Simulation summary

* ordered Mg0.5Zn0.5Cl2 (C2/m), freestanding sheet, N = 2 layers: PBE+D3(BJ) electron affinity 3.37 eV
* BiSbSe3 (R3m), freestanding sheet, N = 2 layers: r2SCAN+rVV10 (remark: doubtful) electron affinity 5.08 eV
* PbI2, freestanding sheet: r2SCAN+rVV10 electron affinity 3.67 eV
* ZrPI (P3m1), freestanding sheet, 1L: DFT (LDA) (remark: doubtful) electron affinity 4.95 eV
* Sc2SeTe2 (R-3m), sheet, 1 layer: PBE+D3(BJ) electron affinity 4.98 eV
* Al6Se5S, freestanding sheet: SCAN electron affinity 3.85 eV
* CeZrO2S2 (R3m), freestanding sheet, 1L: PBE+D3(BJ) (remark: doubtful) electron affinity 6.32 eV
* ordered Sn0.75Ge0.25Se (Cm), freestanding sheet, N = 2 layers: r2SCAN+rVV10 (remark: doubtful) electron affinity 3.71 eV